Simulation summary

| compound | space group | system | method | E_strained − E_unstrained [meV per atom] | uniaxial normal stress (compression negative) [GPa] |
|---|---|---|---|---|---|
| ScGe2SbTe5 | P3m1 | +0.8% uniaxial strain along [1-100] | rev-vdW-DF2 | 0.335 | 0.480 |